1. the reaction CF3C(O)CC(CF)O* → CF3C(O)CCO* + CF* on Rh(100): r2SCAN+rVV10//rev-vdW-DF2 (remark: not checked against measurements) reaction energy (each species adsorbed separately) -0.55 eV
2. Si-substituted anatase TiO$_2$ (I41/amd) ([Si] = 9.1×10²⁰ cm⁻³, 3.12% of Ti sites), neutral dopants on a regular lattice, r2SCAN cell of the dopant-free crystal, SOC off: r²SCAN (remark: not checked against measurements) dopant scattering potential for electrons (rms matrix element times cell volume, between states 0.66 Å⁻¹ apart and 0.12 eV from the band edge) 38 eV Å³
3. otherwise H-terminated Si(001)-2×1, band of the antisymmetric Si-H stretch of SiH3 bonded to Si (2 modes per cell) at the reacting site after the step SiH3Cl(g) → SiH3* + Cl* (at the two atoms of one dimer (bare Si and bare Si)), 2.4 nm² supercell: GGA-PBEsol (remark: the product may have lower forms) harmonic wavenumber (intensity-weighted mean) 2153 cm-1
4. alpha-quartz SiO$_2$, $\mathrm{Mg_{Si}}$-$\mathrm{Li_{i}}$ associate, defect charge 0, electron spin 1/2, point symmetry ~C1: DD-PBE0 on HSE06 geometries net spin on all the Li atoms 0.00 electrons, net spin on all the Mg atoms 0.00 electrons, net spin on all the O atoms 1.01 electrons, net spin on all the Si atoms -0.01 electrons
5. cleavage of Si$_2$H$_6$* into SiH$_3$SiH$_2$* and H* on CoSi(100) with Co/Si termination and 1.9 preadsorbed EtCp per nm², 1.56 nm² surface supercell: harmonic transition-state theory on RPBE//rev-vdW-DF2 (remark: it may split as it lands) log10 of the forward rate constant in s⁻¹ (200 °C) 9.6, log10 of the forward rate constant in s⁻¹ (300 °C) 10.3, log10 of the forward rate constant in s⁻¹ (400 °C) 10.7
6. Si$_{0.5}$Ge$_{0.5}$(100)-(2×1), with one F on each dimer atom, etch step (*Si)SiF3 + F2(g) → *SiF + SiF4(g) (F2 breaking the last Si-Si back bond; once the site has reacted with 2 F2), site with one Si initially bonded to three F (1.56, 1.59, 1.60 Å) and one Si (2.34 Å), cell area 1.22 nm²: ωB97M-V//r2SCAN+rVV10 (remark: not checked against measurements; one random arrangement of the alloy) adsorption energy before reaction (negative if bound) -0.15 eV
7. Ge [Fd$\bar{3}$m, cubic], Pd substituting for Ge at the 30° Shockley partial, Burgers vector 1/6⟨112⟩, line along ⟨110⟩, glide plane (111), core structure: glide set, with its core atoms paired along the line, one defect per 16.1 Å of line: r²SCAN (remark: this method missed its lab check in Si) binding energy to the dislocation (positive if they attract, Fermi level at mid-gap, charge -1 at the core and 0 in the bulk) 1.01 eV, binding energy to the dislocation (positive if they attract, charge 0) 1.02 eV, binding energy to the dislocation (positive if they attract, charge -1) 1.15 eV
8. bare Ta(110) slab, N atom (in H3NSi3; bonded to 3 Si, and to 2 Ta of the surface) of reacted trisilylamine (split into H3NSi3 (on Ta) and 6 × H (on Ta)), 0.81 nm⁻² coverage: r2SCAN ΔSCF on r2SCAN+rVV10 geometries (remark: not checked against measurements; other products may be lower) core-level N 1s binding-energy shift (relative to N bonded to 3 Si in gaseous SiH3(NSi2H6), after adding the adsorbate-free surface's work function) -1.14 eV, initial-state part of the N 1s shift (relative to N bonded to 3 Si in gaseous SiH3(NSi2H6), after adding the adsorbate-free surface's work function) 2.15 eV, final-state (screening) part of the N 1s shift (relative to N bonded to 3 Si in gaseous SiH3(NSi2H6), after adding the adsorbate-free surface's work function) -3.29 eV
9. gas-phase Cl/N(CH$_3$)$_2$ exchange between IrCl(CO)$_3$ and Al(N(CH$_3$)$_2$)3 yielding Ir(N(CH$_3$)$_2$)(CO)$_3$ and Al(N(CH$_3$)$_2$)2Cl: r2SCAN-D4//ωB97X-D3(BJ) (remark: not checked against measurements) reaction enthalpy at 298 K -7.2 kJ/mol
10. reaction Ru(cymene)(chd)* → Ru(chd)* + cymene* on Ru(0001) precovered with 5.7 NH per nm², 1.59 nm² cell, chd: 1,3-cyclohexadiene, cymene: p-cymene: harmonic transition-state theory on optB88-vdW//rev-vdW-DF2 (remark: the same calculation in rev-vdW-DF2 missed its lab check on clean surfaces' barriers; the path may rise further; any barrier to entering the layer is left out; only an estimate, as no saddle converged; may be too fast, as any rise to the separated fragments isn't counted) log10 of the reaction probability per collision from the gas (300 °C, if the layer doesn't block it) -3.2
11. the reaction Cu(P(CH3)3)(acac)* → Cu(acac)* + P(CH3)3* on Al/Cu-terminated η2-CuAl(001) (axes b < c < a), acac: acetylacetonate: RPBE//rev-vdW-DF2 (remark: this method puts whole depositions too far uphill) reaction energy (each species adsorbed separately) -0.18 eV
12. SiCl$_2$CH$_3$(ads) → CH$_3$(ads) + SiCl$_2$(ads) on W(110): harmonic transition-state theory on r2SCAN+rVV10//rev-vdW-DF2 (remark: the same calculation in rev-vdW-DF2 missed its lab check on barriers; only an estimate, as no saddle converged; further bonds break past the saddle) log10 of the forward rate constant in s⁻¹ (200 °C) 2.3, log10 of the forward rate constant in s⁻¹ (300 °C) 4.2, log10 of the forward rate constant in s⁻¹ (400 °C) 5.5, log10 of the backward rate constant in s⁻¹ (300 °C, per site at unit coverages) 2.3